Calculated properties

Q: What does MACE-MPA-0+D3(BJ) (machine-learned potential) give for ordered HgSe₀.₅Te₀.₅ (#115) (remark: without LO-TO splitting)?
A: The ω_max(Γ) is 139 cm-1.

Task: estimate the WC result for CdS (#186) (on the lattice of CdSe).
Answer: computed energy gap 0.77 eV
In experiments on unstrained CdS (hexagonal, P63mc), the band gap is 2.42 eV.

Task: estimate the GLLB-SC result for a sheet of W3S4Se2.
Answer: computed minimum vertical band gap 2.305 eV

Q: What does r²SCAN give for ordered Hf₀.₇₅Ti₀.₂₅N (#65) (+1% biaxial strain in the (100) plane)?
A: The cell parameter a is 6.251 Å, the unit-cell edge length b is 9.005 Å, the c-axis lattice parameter is 3.190 Å, the crystal density is 11.82 g cm⁻³, the mean nearest-neighbour (NN) spacing is 2.231 Å and the shortest Hf–X distance (X in the first shell) is 2.233 Å.

Task: estimate the GGA-PBE result for VTaO4 (I41md).
Answer: atomic volume 11.2 Å^3/atom

Task: estimate the r²SCAN result for Hf2TiGeO8 (P2) (-1.5% uniaxial strain along [001]).
Answer: longest Hf–neighbour distance in the first coordination sphere 2.105 Å and mean ε_trans 0.508 %

Q: What does r²SCAN give for CoNiAs2 (P-3m1) (-1.6% uniaxial strain along [11-20])?
A: The density of states within about 0.2 eV of the Fermi energy is 0.638 states/eV per atom and the mean Fermi velocity ⟨vF⟩ is 4.481 10⁵ m/s.

Q: What does PET-MAD-S 1.6+D3(BJ) (machine-learned potential) give for ordered In₀.₂₅Ga₀.₇₅Te (#156)?
A: The C44 is 10.10 GPa and the Voigt-Reuss-Hill Poisson ratio ν_VRH is 0.228.

Task: estimate the r2SCAN+rVV10 result for Ge₂BiAsTe₅ (#156) (remark: doubtful: the gap is so narrow that the bands may be inverted).
Answer: hole eff. mass (directional harmonic avg.) 0.049 mₑ

Q: What does GGA-PBEsol give for CrSi (#198)?
A: The density of states within about 0.2 eV of the Fermi energy is 1.054 states/eV per atom.

Q: What does GGA-PBEsol give for ZrAl (#123) (-1.6% uniaxial strain along [001])?
A: The density of states within about 0.2 eV of the Fermi energy is 0.751 states/eV per atom, the mean Fermi velocity ⟨vF⟩ is 4.855 10⁵ m/s, the strain-induced change in total energy is 1.782 meV atom⁻¹ and the longitudinal stress in uniaxial tension (+) or compression (−) is -1.908 GPa.

Task: estimate the r²SCAN result for Ge2Ga2S5 (P-3m1).
Answer: density of states within about 0.2 eV of the Fermi energy 0.081 states/eV per atom